Calculations on Pb5SSe4 (Immm) with PET-MAD-S 1.6 (machine-learned potential) yield a bulk modulus K of 49 GPa.